| Compound | Case | Theory | Remark | Equilibrium defect charge state across the full band gap of In0.5Ga0.5As [e] |
|---|---|---|---|---|
| As_Al near the interface of Al2O3-capped, cation-terminated In0.5Ga0.5As(001) | 3.2 Å into the amorphous Al2O3 from interface 1, the upper cation-terminated (001) face of In0.5Ga0.5As against Al2O3, at a site bonded to 4 O | DFT (r2SCAN) | one site in one model; shallow levels aren't counted | 0.00 |